uncoated beta-Mo2N(001), ordered monolayer of the carboxylic acid C9H18O2 (R-COOH → RCOO* + ½ H2, R = octyl), areal density 3.69 nm⁻², 2-molecule supercell by rev-vdW-DF2 (remark: this kind of calculation missed its lab check; r2SCAN+rVV10's magnetism here may be an artefact; such tilts were far too large) -> average angle between the molecular tails and the surface normal 47.5 degrees
baddeleyite (zirconium(IV) oxide), Cl–Ca defect pair (Cl_O–Ca_Zr), charge 0, spin 1/2, on the O site with 3 Zr at a mean 2.09 Å, about C1 symmetry, nucleus: Zr with 7 O at 2.05 to 2.25 Å, 4.5 Å from the atom with the most spin by HSE (remark: this charge is never the stable one; the isotropic part is numerically unsure by about 3 MHz; the isotropic part lacks core polarization) -> isotropic hyperfine parameter a for zirconium-91 -6.03 MHz
trigonal tungsten hemicarbide (W2C) (space group P-31m), vacancy-mediated Nb diffusion, W sublattice, paired with V_W, rich limits at the elemental references or the onset of spontaneous vacancy formation, other compounds not considered by optB86b-vdW on r2SCAN geometries (remark: the same calculation in r2SCAN missed its lab check; diffusion in real samples may be far faster) -> Q with thermal equilibrium vacancies (W-rich limit) 4.70 eV, Q with thermal equilibrium vacancies (C-rich limit) 4.62 eV
cubic diamond (carbon), Rh substitutional, charge +1, atom: C with 3 C at 1.50 to 1.51 Å and 1 Rh at 1.82 Å, 1.8 Å from the defect by r2SCAN ΔSCF (remark: such values missed their lab check; one k-point can split like atoms by about 0.3 eV) -> C 1s core-level shift relative to the perfect crystal 0.29 eV, initial-state term of ΔEB(C 1s) (defective minus perfect crystal) 0.73 eV, screening contribution to the C 1s binding-energy shift with respect to the pristine crystal -0.44 eV
surface reaction Al(C2H5)2_ads → Al(C2H5)_ads + C2H5_ads at the Al/Ru-terminated (110) surface of RuAl by r2SCAN+rVV10//rev-vdW-DF2 (remark: the same calculation in rev-vdW-DF2 missed its lab check; the slab's lower magnetic state isn't used) -> Ea from the adsorbed reactant 0.02 eV
trigonal Al3Ni2 (space group P-3m1), substitutional Mn on the Ni site by PBEsol on r2SCAN geometries (remark: not checked against measurements) -> Mn impurity formation energy, referenced to bulk Mn and bulk Ni 1.92 eV
free-standing (101) slab of nonpolar orthorhombic (Pbcn) HfO2 with 8 cation layers, clean slab, indexed to a 4.9 × 5.7 × 5.2 Å bulk cell by one-shot HSE06 on r2SCAN+rVV10 orbitals and geometries (remark: not checked against measurements; it may have no barrier to the lower form; only metastable) -> γ_surf (mean of both faces) 1.6 J m⁻², total energy relative to the bulk m-phase (P21/c) 587.4 meV per cation
h-BN (space group P63/mmc), Be on B's site next to a vacancy of N, at the measured lattice, charge -1, spin 1/2, about C2v symmetry, nucleus: N with 3 B at 1.43 to 1.47 Å, 1.47 Å from the atom with the most spin, mean of 2 alike by HSE -> ¹⁴N principal hyperfine coupling constant (smallest in magnitude) -2.67 MHz, ¹⁴N A-tensor eigenvalue of intermediate magnitude -3.09 MHz, ¹⁴N HFC tensor principal value of greatest magnitude -3.45 MHz, core spin-polarisation contribution to the ¹⁴N Fermi contact term 0.31 MHz
polar orthorhombic (Pca21) HfO2 with In on 6.25% of the cation sites and compensating vacancies on 1.56% of the O sites, (001) film at 0% biaxial strain, one quasi-random Hf30In2O63 cell, uniform polarization reversal with the polar and spacer layers swapping roles by r2SCAN+rVV10 -> cell volume per cation at the saddle point 33.30 Å^3, calculated bandgap energy (at the transition state) 4.2 eV
amorphous InGaZnO4 of low density (5.24 g/cm³), H atom (neighbours Ga at 1.52 Å (which has 3 O), Zn at 1.94 Å (4 O); nearest O at 2.05 and 2.73 Å) at an O vacancy with one H 3.1 Å away (charge -1; as H on metal; the missing O was bonded to 1 In, 2 Ga and 1 Zn; the metals nearest to the vacant site are Zn at 1.6 Å, In at 2.0 Å, Ga at 2.3 Å, In at 3.2 Å and Ga at 3.4 Å) by LAK on r2SCAN geometries (remark: such values missed their lab check, which had only other elements; a learned potential made the glass; it may ionize in a larger cell; metals trap two of the electrons, and in HSE06 such forms are almost never as stable as charge +1) -> NQCC C_Q for ²H 0.089 MHz, ηQ 0.19
isolated Mn adatom at the B-type step (triangular microfacet) on Au(111) by transition-state theory on PBEsol with r2SCAN+rVV10's prefactor (remark: the same calculation in r2SCAN+rVV10 missed its lab check on barriers; the adatom is metastable, as it's lower once it enters or rearranges the surface) -> terrace diffusion hop rate per path at 25 °C 9.4e+10 s⁻¹
GaP(110) (clean surface), etch step *PH2 + *PH → *P + PH3(g) (PH3 forming from PH2 and a neighbouring PH; once the site has reacted with 3 HF), computational cell spanning 1.25 nm² in the surface plane by RPBE//r2SCAN+rVV10 (remark: not checked against measurements; the initial surface may have a lower form; the product's form varies between like surfaces) -> energy change on reaction to the separated products 1.00 eV, ΔE (adsorbed products, before desorption) 0.31 eV
gaseous Y(tBu)Cl2, name: (tert-butyl)dichloroyttrium by G0W0@ωB97X-D3(BJ)//ωB97X-D3(BJ) (remark: not checked against measurements) -> IE of occupied level 1, numbered from the top with degenerate levels merged 8.2 eV, IE of occupied level 2, numbered from the top with degenerate levels merged 11.3 eV, IE of occupied level 3, numbered from the top with degenerate levels merged 11.5 eV, IE of occupied level 4, numbered from the top with degenerate levels merged 11.7 eV, IE of occupied level 5, numbered from the top with degenerate levels merged 12.1 eV, IE of occupied level 6, numbered from the top with degenerate levels merged 12.3 eV
niobium (110) surface, bare before adsorption, with 3.3 × 10¹⁴ H atoms/cm² adsorbed, reaction H(g) → H(surface), simulation cell with a 0.92 nm² cross-section parallel to the surface by rev-vdW-DF2//r2SCAN+rVV10 (remark: r2SCAN+rVV10 missed its lab check) -> average ΔE of reaction over the coverage range from zero to the present coverage -3.37 eV
amorphous In-Ga-Zn oxide (In:Ga:Zn = 1:4:1), O atom (bonded to 2 In and 2 Ga; 2.92 Å from the defect) at interstitial H (charge -1; as H on metal; nearest metals In at 1.9 Å, Ga at 1.9 Å, Zn at 2.6 Å, Ga at 2.8 Å and Zn at 3.1 Å) by HSE06 on r2SCAN geometries (remark: such values missed their lab check; a learned potential made the glass; usually not the lowest form at this charge; includes a lasting rearrangement of the glass) -> ¹⁷O quadrupolar coupling constant C_Q -3.19 MHz
bare Rh(111), S atom (in CH3S; bonded to C, and to 3 Rh of the surface) of reacted MeSH (split into CH3S (on Rh) and H (on Rh)), coverage 1.01 per nm² by RPBE ΔSCF on r2SCAN+rVV10 geometries (remark: not checked against measurements; other products may be lower) -> core-level S 2p3/2 binding-energy shift (relative to S bonded to H and C in gaseous MeSH, after adding the adsorbate-free surface's work function) -1.49 eV
Zr substituting for W in amorphous W36Si14N50, unweighted average over sites by r²SCAN (remark: not checked against measurements; a learned potential made the glass; sites were chosen for an easy hop of the host's atom) -> energy barrier for hopping into an adjacent W vacancy 1.28 eV
the reaction cod* + O* → cyclo[CH2CH2CHCHCH2CHCHCH]* + OH* on Ir(100), cod: 1,5-cyclooctadiene by RPBE//rev-vdW-DF2 (remark: not checked against measurements) -> surface reaction energy ΔE, each adsorbate in its own cell -0.65 eV
S diffusion along the (10-12)[1-210] symmetric tilt grain boundary in hcp Ru by GGA-PBEsol (remark: the same calculation in r2SCAN missed its lab check) -> Q ∥ [1-210] (incl. any defect formation) 1.87 eV, Q ∥ [10-1-1] (incl. any defect formation) 3.53 eV, change in diffusion activation energy from bulk to boundary (direction of lowest activation energy) -1.36 eV, Ea,gb(min) − Ea,bulk + ΔE_seg -2.88 eV
In on Al's site near the interface of Al2O3 on As-terminated In0.5Ga0.5As(001), interface 1 (upper In0.5Ga0.5As(001), As-terminated, against Al2O3) + 0.4 Å into a-Al2O3, site with 4 bonded O by HSE (remark: one site in one model; one charge is only metastable; the glass itself may hold the carrier; includes a wider rearrangement of the stack; not converged with the cell's size; this method missed its lab check; includes rebonding) -> total mass-weighted displacement, 0/-1 14.5 amu^½ Å
clean Ta(110) surface, surface Ta atom (bonded to H and 10 Ta; 0.1 Å above the adsorbate-free surface's top heavy atom) beside reacted AlMe2Cl (split into C2H5Al (on Ta), H (on Ta) and Cl (on Ta)), adsorbate coverage of 0.81 per nm² by RPBE ΔSCF on r2SCAN+rVV10 geometries (remark: its lab check passed, but had no case like this; other products may be lower) -> Ta 4f7/2 binding energy (referenced to the Fermi level, calibrated to one measured line) 22.16 eV, EB(Ta 4f7/2) − EB(substrate Ta 4f7/2) 0.59 eV
OH-covered bixbyite In2O3(111), bridging OH site density 3.4 per nm², reaction (O)2InMe* + H2O → (O)2In(OH)* + CH4 (co-reactant's ligand exchange; following O-H* + InMe3 → O-InMe2* + CH4 and then O-H* + O-InMe2* → (O)2InMe* + CH4; the grafted In is bonded to three O of the surface), cell cross-section 1.78 nm² parallel to the surface by transition-state theory on r2SCAN+rVV10 (remark: this method missed its lab check on barriers; the barrier may be largely the molecule's release from another site) -> log10 r (r in s⁻¹ per free site), from the gas phase at 1 Torr and 200 °C -6.7, log10 r (r in s⁻¹ per free site), from the gas phase at 1 Torr and 300 °C -5.1, log10 r (r in s⁻¹ per free site), from the gas phase at 1 Torr and 400 °C -4.0, lg(k/s⁻¹), adsorbed state → TS, at 100 °C -10.1, lg(k/s⁻¹), adsorbed state → TS, at 200 °C -5.1, lg(k/s⁻¹), adsorbed state → TS, at 300 °C -1.8
free-standing 2H-WSe2 monolayer with an adsorbed Te atom by r2SCAN+rVV10 + SOC (remark: such values missed their lab check) -> charge-state transition level (0/-) referenced to the VBM 1.61 eV, charge-state transition level (0/-) under the CBM -0.20 eV, (0/-1) charge transition level relative to the vacuum level -3.48 eV
diamond cubic elemental silicon (space group Fd-3m), C–S defect pair (C_i–S_Si), charge +1, Cs symmetry, local vibrational mode: the 2nd highest of 2 by RPBE at r2SCAN's lattice -> vibrational wavenumber in the harmonic approximation using a cell with 64 sites and a single k point 770 1/cm